Calculated properties

## PbBiO(PO4) (#2)
r2SCAN meta-GGA results
non-SOC r2SCAN band gap: 3.90 eV

## BaPd2In5 (#71)
r2SCAN meta-GGA results
nearest-neighbour Pd–In distance: 2.61 Å
nearest-neighbour Ba–Pd distance: 3.65 Å